Simulation summary

crystal & space group & case & method & remark & result \\
\hline
(100)-oriented Ba4As2Te surface & I-42d & - & RPBE & - & Ead of N using RPBE 1.06 eV \\
(10-11)-oriented YCo3B2 surface & P6/mmm & - & RPBE & - & Ead of N using RPBE -1.14 eV \\
(100)-oriented RuRh surface & Pmma & - & RPBE & - & Ead of N using RPBE -0.57 eV; Ead of O using RPBE -0.08 eV; ΔE_N* − ΔE_O* (RPBE) -0.48 eV \\
(10-1)-oriented Fe3Al3Si2 surface & P-1 & - & RPBE & - & Ead of N using RPBE -0.90 eV \\
WCoP & P-62m & (11-21) surface & RPBE & - & Ead of N using RPBE -1.33 eV \\
(01-15)-oriented LuSe surface & R3m & - & RPBE & - & Ead of N using RPBE -1.34 eV \\
Y5GaTe4 & C2/m & (31-2) surface & RPBE & - & Ead of N using RPBE -0.75 eV \\
(001)-oriented CaY6ThC10 surface & P2/m & - & RPBE & - & Ead of N using RPBE -0.98 eV \\
(110)-oriented tetragonal Ni3P surface & - & - & RPBE & - & Ead of N using RPBE 1.14 eV; Ead of O using RPBE 1.03 eV; ΔE_N* − ΔE_O* (RPBE) 0.11 eV \\
Y4RhSe3 & Cmmm & (010) surface & RPBE & - & Ead of N using RPBE -0.93 eV \\
(110)-oriented Ga4Al12As15Te surface & I-43m & - & RPBE & - & Ead of N using RPBE -0.21 eV \\
(0001)-oriented RuRh2 surface & R-3m & - & RPBE & - & Ead of N using RPBE -0.11 eV; Ead of O using RPBE 0.58 eV; ΔE_N* − ΔE_O* (RPBE) -0.69 eV \\
MoFeP & P-62m & (11-21) surface & RPBE & - & Ead of N using RPBE -1.00 eV \\
(11-21)-oriented MoMnP surface & P-62m & - & RPBE & - & Ead of N using RPBE -0.90 eV \\
(0001)-oriented Sc2Co3Ga surface & P6_3/mmc & - & RPBE & - & Ead of N using RPBE -1.47 eV \\
TiCoP & Pnma & (210) surface & RPBE & - & Ead of N using RPBE -0.31 eV \\
Ti5Ge4 & Pnma & - & RPBE & −2.37 eV on another face & Ead of N using RPBE -1.40 eV \\
(112)-oriented Fe2MnSi surface & P4_2/mmc & - & RPBE & - & Ead of N using RPBE -0.75 eV \\
Nb4C3 & Cmmm & (201) surface & RPBE & - & Ead of N using RPBE -2.01 eV \\
MnRuIrSn & P42/mmc & (100) surface & RPBE & - & Ead of N using RPBE -0.62 eV; Ead of O using RPBE -0.16 eV; ΔE_N* − ΔE_O* (RPBE) -0.46 eV \\
(01-15)-oriented La2Ni2Se surface & R-3m & - & RPBE & - & Ead of N using RPBE -1.00 eV \\
ScZrBi2 & P-3m1 & (10-10) surface & RPBE & - & Ead of N using RPBE -0.86 eV \\
(001)-oriented Sr5In3 surface & I4/mcm & - & RPBE & - & Ead of N using RPBE -0.58 eV \\
(110)-oriented LaMn2Ni3 surface & Cmmm & - & RPBE & - & Ead of N using RPBE -1.36 eV \\